DFT results

Compound	System	Theory	Remark	Result
CoAl(110) slab with one P atom substituted at the Co site 4.1 Å below its Al/Co-terminated surface	-	r2SCAN+rVV10 on rescaled rev-vdW-DF2 geometries	the same calculation in rev-vdW-DF2 missed its lab check on pure metals; the slab may have a lower magnetic state	substitution energy (P taken from gaseous PH3 minus 3/2 H2, Co returned to ferromagnetic solid Co) 2.48 eV
Ru_Co in CoSi2(110) (top surface layer, Co/Si-terminated)	-	rev-vdW-DF2	this method missed its lab check on pure metals	substitution energy (Ru taken from solid Ru, Co returned to ferromagnetic solid Co) 0.03 eV; segregation energy (from the like site 3.8 Å deep, negative if this site is favored) -0.83 eV
Ti_Ni in NiSi2(111) (Si-terminated, site depth 0.7 Å)	-	RPBE on rescaled rev-vdW-DF2 geometries	the same calculation in rev-vdW-DF2 missed its lab check on pure metals	substitution energy (Ti taken from solid Ti, Ni returned to ferromagnetic solid Ni) 1.09 eV
one S atom filling a single Al vacancy 2.2 Å beneath the Al/Ir-terminated (110) facet of IrAl	-	r2SCAN+rVV10 on rescaled rev-vdW-DF2 geometries	the same calculation in rev-vdW-DF2 missed its lab check on pure metals	substitution energy (S taken from gaseous H2S minus H2, Al returned to solid Al) 3.91 eV; segregation energy (from the like site 4.4 Å deep, negative if this site is favored) -0.95 eV
Cu_Al in RuAl(110) (top surface layer, Al/Ru-terminated)	-	rev-vdW-DF2	this method missed its lab check on pure metals	substitution energy (Cu taken from solid Cu, Al returned to solid Al) 1.99 eV; segregation energy (from the like site 4.2 Å deep, negative if this site is favored) -0.19 eV
substitutional N at a site 5.2 Å below the Mo(111) surface	N displaced from the lattice site after relaxation	rev-vdW-DF2	this method missed its lab check on pure metals	substitution energy (N taken from gaseous NH3 minus 3/2 H2, Mo returned to solid Mo) 2.36 eV
NiAl(110) slab with one O atom substituted at the Ni site 2.1 Å below its Al/Ni-terminated surface	O displaced from the lattice site after relaxation	r2SCAN+rVV10 on rescaled rev-vdW-DF2 geometries	the same calculation in rev-vdW-DF2 missed its lab check on pure metals; metastable, as the impurity lies lower away from the site	substitution energy (O taken from gaseous H2O minus H2, Ni returned to ferromagnetic solid Ni) 1.27 eV; segregation energy (from the like site 4.2 Å deep, negative if this site is favored) 0.02 eV
Si in place of one Nb atom in the top plane of the Nb(110) surface	-	r2SCAN+rVV10 on rescaled rev-vdW-DF2 geometries	the same calculation in rev-vdW-DF2 missed its lab check on pure metals	substitution energy (Si taken from solid Si, Nb returned to solid Nb) -1.51 eV; segregation energy (from the like site 4.6 Å deep, negative if this site is favored) -0.26 eV
substitutional Hf on the Ni site 4.4 Å below the Ni-terminated δ-Ni2Si(100) surface	b < a < c setting	RPBE on rescaled rev-vdW-DF2 geometries	the same calculation in rev-vdW-DF2 missed its lab check on pure metals; the clean slab may be magnetic	substitution energy (Hf taken from solid Hf, Ni returned to ferromagnetic solid Ni) 0.45 eV
Mn in place of one W atom 4.4 Å below the W(110) surface	-	RPBE on rescaled rev-vdW-DF2 geometries	the same calculation in rev-vdW-DF2 missed its lab check on pure metals	substitution energy (Mn taken from a free Mn atom, W returned to solid W) -2.71 eV
substitutional Zn at a site 3.7 Å below the Cu(110) surface	-	RPBE on rescaled rev-vdW-DF2 geometries	the same calculation in rev-vdW-DF2 missed its lab check on pure metals	substitution energy (Zn taken from solid Zn, Cu returned to solid Cu) -0.21 eV
B in place of one Si atom in the top plane of the Si-terminated MnP-type RhSi(011) surface	b < a < c setting	BEEF-vdW on rescaled rev-vdW-DF2 geometries	the same calculation in rev-vdW-DF2 missed its lab check on pure metals	substitution energy (B taken from gaseous BH3 minus 3/2 H2, Si returned to solid Si) 0.38 eV; segregation energy (from the like site 4.2 Å deep, negative if this site is favored) -0.61 eV
(111) face of rhodium with one carbon atom incorporated substitutionally in its first atomic layer	C displaced from the lattice site after relaxation	rev-vdW-DF2	this method missed its lab check on pure metals; metastable, as the impurity lies lower away from the site	substitution energy (C taken from gaseous CH4 minus 2 H2, Rh returned to solid Rh) 2.71 eV; segregation energy (from the like site 4.3 Å deep, negative if this site is favored) -0.96 eV
W in place of one Al atom 5.5 Å below the Al-terminated γ-TiAl(110) surface	indices of the four-atom cell	rev-vdW-DF2	this method missed its lab check on pure metals	substitution energy (W taken from solid W, Al returned to solid Al) 0.91 eV
substitutional Ta at a site 3.0 Å below the Ru(10-10) surface	-	BEEF-vdW on rescaled rev-vdW-DF2 geometries	the same calculation in rev-vdW-DF2 missed its lab check on pure metals	substitution energy (Ta taken from solid Ta, Ru returned to solid Ru) -1.01 eV; segregation energy (from the like site 4.6 Å deep, negative if this site is favored) -0.23 eV
Ge in place of one Si atom 4.5 Å below the Si-terminated hexagonal MoSi2(10-11) surface	-	r2SCAN+rVV10 on rescaled rev-vdW-DF2 geometries	the same calculation in rev-vdW-DF2 missed its lab check on pure metals	substitution energy (Ge taken from solid Ge, Si returned to solid Si) 0.65 eV
Si in place of one Ni atom in the top plane of the ferromagnetic Ni(111) surface	-	BEEF-vdW on rescaled rev-vdW-DF2 geometries	the same calculation in rev-vdW-DF2 missed its lab check on pure metals	substitution energy (Si taken from solid Si, Ni returned to ferromagnetic solid Ni) -1.68 eV; segregation energy (from the like site 4.0 Å deep, negative if this site is favored) -0.21 eV
O in place of one Al atom in the top plane of the Al-terminated θ-CuAl2(001) surface	O relaxes off the site	BEEF-vdW on rescaled rev-vdW-DF2 geometries	the same calculation in rev-vdW-DF2 missed its lab check on pure metals; metastable, as the impurity lies lower away from the site	substitution energy (O taken from gaseous H2O minus H2, Al returned to solid Al) -0.85 eV; segregation energy (from the like site 4.7 Å deep, negative if this site is favored) -0.40 eV
N_W in WSi2(112) (tetragonal, Si-terminated, site depth 5.1 Å)	N displaced from the lattice site after relaxation	BEEF-vdW on rescaled rev-vdW-DF2 geometries	the same calculation in rev-vdW-DF2 missed its lab check on pure metals	substitution energy (N taken from gaseous NH3 minus 3/2 H2, W returned to solid W) 4.73 eV
Cu_Si in ScSi(010) (Sc-terminated, site depth 5.4 Å)	axes c < a < b	RPBE on rescaled rev-vdW-DF2 geometries	the same calculation in rev-vdW-DF2 missed its lab check on pure metals; run without spin, though it may be magnetic	substitution energy (Cu taken from solid Cu, Si returned to solid Si) 1.13 eV
Al3Sc(111) slab with one Ni atom substituted at the Sc site 0.2 Å below its Al/Sc-terminated surface	-	BEEF-vdW on rescaled rev-vdW-DF2 geometries	the same calculation in rev-vdW-DF2 missed its lab check on pure metals	substitution energy (Ni taken from ferromagnetic solid Ni, Sc returned to solid Sc) 1.33 eV; segregation energy (from the like site 4.9 Å deep, negative if this site is favored) -0.53 eV
Ag in place of one Si atom 3.0 Å below the Co/Si-terminated CoSi(100) surface	-	r2SCAN+rVV10 on rescaled rev-vdW-DF2 geometries	the same calculation in rev-vdW-DF2 missed its lab check on pure metals; the slab may have a lower magnetic state; the clean slab may be magnetic	substitution energy (Ag taken from solid Ag, Si returned to solid Si) 3.39 eV
W_Zr in ZrSi2(021) (Si-terminated, site depth 1.1 Å)	axes c < a < b	BEEF-vdW on rescaled rev-vdW-DF2 geometries	the same calculation in rev-vdW-DF2 missed its lab check on pure metals	substitution energy (W taken from solid W, Zr returned to solid Zr) 1.66 eV; segregation energy (from the like site 4.6 Å deep, negative if this site is favored) -0.62 eV
As in place of one Si atom 0.5 Å below the Si/Ti-terminated C54-TiSi2(131) surface	axes a < b < c	rev-vdW-DF2	this method missed its lab check on pure metals	substitution energy (As taken from gaseous AsH3 minus 3/2 H2, Si returned to solid Si) -1.21 eV; segregation energy (from the like site 4.6 Å deep, negative if this site is favored) -0.33 eV
Ni/Si-terminated NiSi(010) slab with B substituted for one of its top-layer Si atoms	b < a < c setting	RPBE on rescaled rev-vdW-DF2 geometries	the same calculation in rev-vdW-DF2 missed its lab check on pure metals; run without spin, though it may be magnetic	substitution energy (B taken from gaseous BH3 minus 3/2 H2, Si returned to solid Si) 0.01 eV; segregation energy (from the like site 5.0 Å deep, negative if this site is favored) -0.37 eV
B in place of one Ti atom 2.2 Å below the Ti(0001) surface	-	r2SCAN+rVV10 on rescaled rev-vdW-DF2 geometries	the same calculation in rev-vdW-DF2 missed its lab check on pure metals; magnetic, but relaxed without spin	substitution energy (B taken from gaseous BH3 minus 3/2 H2, Ti returned to solid Ti) -0.83 eV; segregation energy (from the like site 4.5 Å deep, negative if this site is favored) -0.29 eV
W substituting for Ru in amorphous Ru70Ta30	sample mean, one value per site	DFT-r2SCAN	not checked against measurements; a learned potential made the glass	substitution energy (against bulk W and bulk Ru) 0.47 eV
Ru in place of one Pt atom 4.0 Å below the Si-terminated PtSi(011) surface	axes b < a < c	rev-vdW-DF2	this method missed its lab check on pure metals	substitution energy (Ru taken from solid Ru, Pt returned to solid Pt) -0.15 eV
indium incorporated at one Al lattice site 4.0 Å beneath the Al3Ta(110) surface (Al-terminated)	-	rev-vdW-DF2	this method missed its lab check on pure metals	substitution energy (In taken from gaseous InH3 minus 3/2 H2, Al returned to solid Al) -0.86 eV
Ge_Ta in TaSi2(10-12) (Si-terminated, site depth 3.3 Å)	-	RPBE on rescaled rev-vdW-DF2 geometries	the same calculation in rev-vdW-DF2 missed its lab check on pure metals; metastable, as a structure with a displaced host atom lies lower	substitution energy (Ge taken from solid Ge, Ta returned to solid Ta) 3.96 eV; segregation energy (from the like site 4.2 Å deep, negative if this site is favored) -0.34 eV
Ta_Ir in IrSi(011) (Si-terminated, site depth 3.5 Å)	b < a < c setting	RPBE on rescaled rev-vdW-DF2 geometries	the same calculation in rev-vdW-DF2 missed its lab check on pure metals	substitution energy (Ta taken from solid Ta, Ir returned to solid Ir) 0.75 eV
N in place of one Ta atom 3.7 Å below the N-terminated ε-TaN(10-11) surface	N displaced from the lattice site after relaxation	rev-vdW-DF2	this method missed its lab check on pure metals; metastable, as a structure with a displaced host atom lies over 1 eV lower	substitution energy (N taken from gaseous NH3 minus 3/2 H2, Ta returned to solid Ta) 6.82 eV